First-principles data

InI (Cmcm), +1.6% uniaxial strain along [010], other dimensions held by PET-OMat-S+D3(BJ) (machine-learned potential) => E_strained − E_unstrained 0.966 meV/atom, uniaxial stress (+ tensile, − compressive) 0.515 GPa
O1-NiO2, +1.5% biaxial strain in the (0001) plane by LDA => softest optical mode frequency at q = 0 (negative if unstable) 504.2 cm^-1
ordered AlAs0.2Sb0.8 (R3m), +2% biaxial strain in the (0001) plane by PBEsol => computed E_g^dir 0.296 eV
Sc4In3N7 (R-3m), R-3m order with 43% unlike pairs by r2SCAN (remark: doubtful: it includes the strain energy of another functional's geometry) => ΔE vs. R3m order 8.964 meV/atom
PtTaVS6, 2D form by r2SCAN => average DOS within approximately ±0.2 eV of the Fermi level 0.462 states/eV per atom, spin polarization near the Fermi level 100 %, largest local spin magnetic moment μ_spin 1.680 μB
Ga5AlP6 (P3m1) by PET-MAD-S 1.6 (machine-learned potential) => volume per atom 20.3 A^3/atom
AlGaAs2 (Pmn21) by GW (G₀W₀@PBE) => computed electronic band gap 1.67 eV
VNbO4 (Cmmm), +1% biaxial strain in the (100) plane by MACE-MPA-0 (machine-learned potential) => volume per atom 11.8 A^3/atom
KCo2Mg9 (P6/mmm) by LAK (remark: doubtful: it includes the strain energy of another functional's geometry) => ΔE_f 0.22 eV atom⁻¹
Y2PF3 (Cmmm) by PBEsol (remark: without LO-TO splitting) => top zone-centre optical mode 513 cm^-1
Rb2Pd3Te4 (Fddd), +1% uniaxial strain along [100] by PBE => hole effective mass (harmonic mean over directions) 0.753 m_e, E_strained − E_unstrained 0.193 meV/atom, uniaxial stress (+ tensile, − compressive) 0.189 GPa
PdTeSe (P21/c), +1.6% uniaxial strain along [001] by SevenNet-0 (machine-learned potential) (remark: doubtful: this method may have relaxed the cell to another structure than the given one) => E_strained − E_unstrained 0.344 meV/atom, uniaxial stress (+ tensile, − compressive) 0.297 GPa
Sn3S2Se (C2/c) by SevenNet-0 (machine-learned potential) => ΔE_f -0.42 eV atom⁻¹
Cs2AuGaCl6 (Pmn21), at 4 GPa by revPBE => computed electronic band gap 1.15 eV
rock-salt CaSe (Fm-3m) by revPBE => static relative permittivity 13.1; vs measured: static permittivity = 7.8
Ga3N2As (Imm2) by WC => average DOS within approximately ±0.2 eV of the Fermi level 0.052 states/eV per atom
Hg3SSe2 (I-4m2) by Stillinger-Weber (force field) => elastic constant C44 24.66 GPa, Voigt-Reuss-Hill Poisson ratio ν_VRH 0.339, longitudinal wave speed c_L in a polycrystal 3.218 km/s, transverse sound velocity v_t of the polycrystalline aggregate 1.587 km/s, Debye temperature Θ_D from the average sound velocity 176.7 K
ordered PbS0.5Se0.5 (R-3m), at 4.5 GPa by PBEsol => relative volume variation -6.665 %
Ta2Al3C4 (P63/mmc), +1% biaxial strain in the (11-20) plane by MACE-MPA-0 (machine-learned potential) => E_strained − E_unstrained 2.798 meV/atom, average in-plane stress (σ_xx + σ_yy)/2 (tensile > 0) 3.919 GPa
MgZn4S5 (R3m), +1.5% biaxial strain in the (0001) plane by PBE+D3 => computed electronic band gap 2.47 eV
LiMg2Mn3O8 (R3m) by PBEsol (remark: doubtful: the average over energy may be far from the value at the Fermi level itself, and can even change the other way) => spin polarization near the Fermi level -85.76 %
ordered GaHf0.5Zr0.5P2F (Imm2), at 2 GPa by PBEsol => distance from F to its farthest first-shell neighbor 2.185 Å, relative volume variation -2.263 %
BaSn2PAs (P4mm), at 3 GPa by r2SCAN => volume per atom 31.6 A^3/atom
W2VN3 (Immm) by PBEsol (remark: not the ground state) => average DOS within approximately ±0.2 eV of the Fermi level 0.686 states/eV per atom, spin polarization near the Fermi level 28.63 %, largest local spin magnetic moment μ_spin 1.347 μB